At the LDA (CP2K, on a learned potential's structure) level, the Mo Σ5(310) STGB shows a RA product of 0.6542 fΩ m².
At the r2SCAN (our DFT code, on a learned potential's structure) level, a (10-11) grain boundary in Ru with interstitial S at site 2 shows a RA product of 0.698 fΩ m².
According to LDA (SIESTA, on a learned potential's structure, single-ζ), a (20-23) grain boundary in Ru with interstitial O at site 3 has a RA product of 0.8226 fΩ m².
At the r2SCAN (our DFT code, on a learned potential's structure) level, a (21-30) ruthenium grain boundary (form 2) containing a monovacancy on the spacious lattice site shows a RA product of 0.8666 fΩ m².
According to LDA (SIESTA, on a learned potential's structure, single-ζ), the Σ3(111) grain boundary of copper with solute O in interstice 1 has a RA product of 0.8372 fΩ m².
According to r2SCAN (our DFT code, on a learned potential's structure), a (10-11) grain boundary in Ru with C at interstitial site 1, in a 2-fold supercell has a RA product of 0.5326 fΩ m².
At the r2SCAN (our DFT code, on a learned potential's structure) level, a Σ5(310) grain boundary in Mo with O in hole 1 and C in hole 2 and S for its tight atom shows a RA product of 1.650 fΩ m².
At the LDA (CP2K, unrelaxed, basis: double-ζ polarised) level, a Σ3(112) grain boundary in Ir with B in hole 1 shows a RA product of 0.5817 fΩ m².
According to LDA (SIESTA, unrelaxed, minimal basis), a Σ19(331) iridium grain boundary containing an interstitial phosphorus impurity at site 1 has a RA product of 0.4441 fΩ m².
At the LDA (CP2K, unrelaxed, minimal basis) level, a Σ13(134) grain boundary in Cu with substitutional S at the loose site shows a RA product of 0.5771 fΩ m².
At the LDA (SIESTA, on a learned potential's structure, basis: double-ζ polarised, mesh ang: 32, reach ang: 12, transmission mesh ang: 130) level, a Σ3(112) grain boundary in Mo with S for its roomy atom shows a RA product of 0.9825 fΩ m².
At the LDA (SIESTA, unrelaxed, minimal basis) level, a Σ11(113) grain boundary in Cu with its tight atom taken out, in a 2-fold cell shows a RA product of 0.234 fΩ m².
At the LDA (SIESTA, on a learned potential's structure, single-ζ) level, a Σ3(111) grain boundary in W, second form, with S for its roomy atom shows a RA product of 1.447 fΩ m².
At the LDA (SIESTA, on a learned potential's structure, single-ζ) level, a Σ9(114) grain boundary in Mo with S in hole 1 and C in hole 3 shows a RA product of 1.162 fΩ m².
According to LDA (SIESTA, unrelaxed, basis: double-ζ polarised, reach ang: 12, transmission mesh ang: 130), a Σ5(310) grain boundary in W with B in hole 1 has a RA product of 1.435 fΩ m².